First-principles data

β-trisilicon tetranitride in No. 176, interstitial N, charge +2, spin 1/2, about Cs symmetry, nucleus: N with 1 N at 1.17 Å and 1 Si at 1.74 Å, part of the defect and with the most spin by HSE06 → p-orbital spin population in the atom's PAW sphere 0.430 electrons
Ge substituting for one Co atom at a depth of 0.1 Å in Co/Si-terminated CoSi(100) by rev-vdW-DF2 (remark: this method missed its lab check on pure metals; the clean slab may be magnetic) → energy to replace one cobalt atom with germanium, using solid germanium and ferromagnetic solid cobalt as reservoirs 0.38 eV
CoSi₂ (cobalt disilicide) in No. 225, suspended (100)-oriented film, 0.71 nm in thickness,, 5 atomic layers, both faces Si-terminated, with 7.1 F atoms/nm² adsorbed in an ordered layer on the top face, 300 K, current along [001] by RPBE on rescaled r²SCAN geometries (remark: not checked against measurements) → width-normalised Sharvin conductance GSh/W 7.16 G₀/nm, ballistic electrical conductance divided by cross-section area 0.773 ×10¹⁵ S/m², bulk-normalized ballistic conductance per area 0.982, conductivity ratio σ/σ_bulk assuming equal, constant relaxation times 0.677, ballistic conductance ratio G/G_clean (same crystallographic direction) 1.04
low-k organosilicate glass (SiCOH) with a 1:3 CH3:Si ratio (Si₃₀C₁₀O₅₅H₃₀ supercell), reaction Si-CH3 + NH3 → Si-NH2 + CH4 of one molecule with one Si-CH3 bond, mean over 3 typical bonds by PBE0-D3(BJ) on r²SCAN+rVV10 geometries (remark: the same calculation in r2SCAN+rVV10 missed its lab check on reaction energies; the glass is a bond-switching model) → reaction energy E_rxn (w.r.t. the isolated molecule and bare glass, by-product outgassed, negative if downhill) -0.60 eV
rutile TiO2 with 4 Al for Ti and 2 O vacancies in 12 formula units, one quasi-random cell, stress-free, space group Pm, the ideal rutile cell's axes a ≤ b by r²SCAN+rVV10 (remark: not checked against measurements) → a-axis lattice constant 4.532 Å, lattice parameter b 4.532 Å, lattice parameter c 2.935 Å, V/f.u. 30.10 Å3, largest absolute difference between a cell angle and 90° 2.9 degrees
gas-phase reaction HfEt4 + H2O → HfEt3(OH) + C2H6 by r²SCAN-D4//PBE0-D3(BJ) (remark: not checked against measurements) → reaction enthalpy ΔHr at T = 298 K -197.3 kJ/mol
Mo(CO)_ads on molybdenum (111) by rev-vdW-DF2 (remark: this method missed its lab check) → formation energy w.r.t. Mo(s) + CH₄(g) + H₂O(g) + H₂(g) 1.19 eV
clean amorphous InGaZnO₄ surface, surface Zn atom (bonded to 3 O, and to Cl of the adsorbate; 1.6 Å below the adsorbate-free surface's top heavy atom) beside intact adsorbed TaCl5, coverage 0.86 per nm² by HSE06 ΔSCF on r²SCAN+rVV10 geometries (remark: its lab check passed, but had no case like this; one small patch, and a learned potential made the glass; partly dissociated, with a bond stretched by over 18%; its calibration, in a metal, may not carry over; a bond of the surface opens) → binding energy Eb of the zinc 2p3/2 level with respect to the vacuum level of the surface without adsorbates (calibrated to one measured line) 1027.52 eV